Simulation summary

Hf4C3 [R-3m, rhombohedral] / MACE-MPA-0 (machine-learned potential) / E_form -0.91 eV atom⁻¹
tantalum disilicide [P3212, trigonal], Co replacing Si (Co(Si)), 1 in 18 / DFT-HSE06 (remark: doubtful: it includes the strain energy of another functional's geometry) / substitutional energy 0.96 eV
BaCuAlSi2 [I-4m2] / r²SCAN+rVV10 / E_form -0.34 eV atom⁻¹
PbSn3Te4 [Cmmm, orthorhombic], In replacing Sn (In(Sn)) (site 1 of 2), 1 in 12 / DFT-r2SCAN / substitutional energy -0.06 eV
Ni6SnSe2 [I4mm, tetragonal], (100) facet, 3.6 Å film / DFT-r2SCAN / average distance from each atom to its closest neighbor 2.346 Å / slab thickness between the outermost nuclei 2.858 Å / smallest interatomic separation 2.301 Å
YTl2InBr6 [R3, rhombohedral], Cd replacing In (Cd(In)), 1 in 4 / DFT-HSE06 / total magnetization of the cell 1 Bohr magnetons / largest single-site spin moment (m_max) 0.360 Bohr magnetons
CaPd2PAs [I4mm, tetragonal] / r²SCAN+SOC / density of states within about 0.4 eV of the Fermi energy 0.388 states/eV per atom
YbNi2Si2 [I4/mmm, tetragonal] / HSE12 / density of states within about 0.4 eV of the Fermi energy 0.450 states/eV per atom
PdTeI [P42/mmc, tetragonal], Cu replacing Pd (Cu(Pd)), 1 in 8 / r²SCAN+rVV10 / substitutional energy 0.87 eV
CsNaPtAs2 [Cmcm, orthorhombic], (100) facet, 10.2 Å film / r²SCAN+D3(BJ) / ionization potential 2.02 eV
NiMo3Al2B4 [Cm] / DFT-r2SCAN / mean bond length at the Ni site for 6-fold coordination 2.276 Å / mean bond length at the Mo site for 6-fold coordination 2.303 Å
CdHg3Zn6S10 [Pm, monoclinic] / M06-SX / theoretical E_gap 1.93 eV